First-principles data

r2SCAN+rVV10 run on Ti_W defect in a free-standing 2H-WSe2 monolayer (remark: such values missed their lab check) finished: (+1/0) charge transition level above the VBM = -0.17 eV, (+1/0) charge transition level below the CBM = 1.87 eV, (+1/0) charge transition level relative to the vacuum level = -5.52 eV, (0/-1) charge transition level above the VBM = 0.63 eV, (0/-1) charge transition level below the CBM = 1.07 eV, (0/-1) charge transition level relative to the vacuum level = -4.71 eV
r²SCAN run on ferroelectric orthorhombic HfO2, complex formed by Hf-site Si and Hf-site Si, ground-state configuration in each charge state (remark: its two charges lie on unlike sites or axes; not checked against measurements) finished: (0/-2) charge transition level above the VBM = 3.79 eV, linear pressure coefficient of ε(0/-2) − E_VBM = 58 meV/GPa, ∂(E_CBM − ε(0/-2))/∂P = -46 meV/GPa
r2SCAN+rVV10+SOC run on S monovacancy in free-standing puckered GeS monolayer (remark: an unsure charge correction; such values missed their lab check) finished: (+2/+1) charge transition level above the VBM = -0.75 eV, (+2/+1) charge transition level below the CBM = 2.71 eV, (+2/+1) charge transition level relative to the vacuum level = -6.09 eV, (-1/-2) charge transition level above the VBM = 2.40 eV, (-1/-2) charge transition level below the CBM = -0.45 eV, (-1/-2) charge transition level relative to the vacuum level = -2.93 eV
HSE run on CuAu-ordered GaAlAs2 [P-4m2], interstitial Mg atom, atomically ordered alloy (remark: a lower state may be missing; the guest may have taken a host atom's site; this method missed its lab check) finished: (+2/0) charge transition level above the VBM = 1.19 eV, (+2/0) charge transition level below the CBM = 0.66 eV
HSE run on monoclinic HfZrO4 [Pc], complex formed by O-site N and a vacancy on the O sublattice, atomically ordered alloy, global-minimum geometry for each charge state q (remark: its two charges lie on unlike sites or axes; not checked against measurements) finished: (0/-1) charge transition level above the VBM = 4.09 eV, linear pressure coefficient of ε(0/-1) − E_VBM = 1 meV/GPa, ∂(E_CBM − ε(0/-1))/∂P = 9 meV/GPa
DD-r2SCAN run on diamond cubic Si [Fd-3m], interstitial Ir atom, total magnetic moment 1 μB for q = 0 and 0 μB for q = -1 finished: (0/-1) charge transition level above the VBM = 0.61 eV, (0/-1) charge transition level below the CBM = 0.54 eV
r2SCAN with HSE06 band edges run on B1 MgO, interstitial Ag atom (remark: a lower state may be missing; less sure for a partly filled d or f shell; an unsure finite-size correction; the carriers may be the host's own; a charge may not be stable; the host's gap may be too narrow) finished: (+3/+2) charge transition level above the VBM = 0.45 eV, (+3/+2) charge transition level below the CBM = 6.09 eV
HSE run on HfSiO4 [I41/amd], As on Hf's site (remark: the host's gap may be too narrow; this method missed its lab check) finished: (-1/-2) charge transition level above the VBM = 6.23 eV, (-1/-2) charge transition level below the CBM = 0.98 eV, (-2/-3) charge transition level above the VBM = 6.52 eV, (-2/-3) charge transition level below the CBM = 0.70 eV
HSE run on P_Te defect in a free-standing 2H-WTe2 monolayer (remark: such values missed their lab check) finished: (+1/0) charge transition level above the VBM = -0.04 eV, (+1/0) charge transition level below the CBM = 1.56 eV, (+1/0) charge transition level relative to the vacuum level = -5.03 eV, (0/-1) charge transition level above the VBM = 0.52 eV, (0/-1) charge transition level below the CBM = 1.00 eV, (0/-1) charge transition level relative to the vacuum level = -4.47 eV
dielectric-dependent range-separated hybrid r2SCAN run on substitutional Si on the W site in freestanding WSi2N4 monolayer (remark: such values missed their lab check) finished: (+1/0) charge transition level above the VBM = 0.43 eV, (+1/0) charge transition level below the CBM = 2.83 eV, (+1/0) charge transition level relative to the vacuum level = -5.36 eV, (0/-1) charge transition level above the VBM = 1.40 eV, (0/-1) charge transition level below the CBM = 1.86 eV, (0/-1) charge transition level relative to the vacuum level = -4.39 eV
HSE run on Pt on Mo's site in free-standing monolayer 2H-MoS2 (remark: such values missed their lab check) finished: (+2/+1) charge transition level above the VBM = -0.45 eV, (+2/+1) charge transition level below the CBM = 2.67 eV, (+2/+1) charge transition level relative to the vacuum level = -6.82 eV, (+1/0) charge transition level above the VBM = 0.57 eV, (+1/0) charge transition level below the CBM = 1.66 eV, (+1/0) charge transition level relative to the vacuum level = -5.81 eV
r²SCAN run on interstitial O in amorphous In-Ga-Zn-O with an In:Ga:Zn atomic ratio of 1:3:6, at a site where it rests at charge 0 as a peroxide ion, with O bonded to Ga at 1.95 Å, Zn at 2.00 Å, Zn at 2.23 Å, and O bonded to In at 2.31 Å, In at 2.36 Å (remark: a learned potential made the glass; not checked against measurements, and a related check on crystals missed; one site in one model; includes a lasting rearrangement of the glass) finished: (0/-2) charge transition level above the VBM = 0.46 eV
HSE run on α-Si3N4, interstitial Al atom (remark: a lower state may be missing; the host's gap may be too narrow; this method missed its lab check) finished: (+3/+2) charge transition level above the VBM = 1.88 eV, (+3/+2) charge transition level below the CBM = 4.26 eV
HISS run on sapphire (Al2O3), interstitial Ir atom, M_tot = 0 μ_B at q = +3, M_tot = 1 μ_B at q = +2, metastable state at q = +3 (remark: the same atoms are lower as another defect; this method missed its lab check) finished: (+3/+2) charge transition level above the VBM = 4.83 eV, (+3/+2) charge transition level below the CBM = 4.61 eV
dielectric-dependent range-separated hybrid r2SCAN run on an adatom of C on free-standing monolayer 1T-HfS2 (remark: the same atoms are lower as another defect; such values missed their lab check) finished: (+2/+1) charge transition level above the VBM = 0.83 eV, (+2/+1) charge transition level below the CBM = 2.22 eV, (+2/+1) charge transition level relative to the vacuum level = -6.66 eV, (+1/0) charge transition level above the VBM = 1.39 eV, (+1/0) charge transition level below the CBM = 1.66 eV, (+1/0) charge transition level relative to the vacuum level = -6.10 eV
r²SCAN run on w-AlN, complex formed by Al-site Y and a vacancy on the Al sublattice, ground-state configuration in each charge state (remark: its two charges lie on unlike sites or axes; not checked against measurements) finished: (-2/-3) charge transition level above the VBM = 2.43 eV, linear pressure coefficient of ε(-2/-3) − E_VBM = 21 meV/GPa, ∂(E_CBM − ε(-2/-3))/∂P = 21 meV/GPa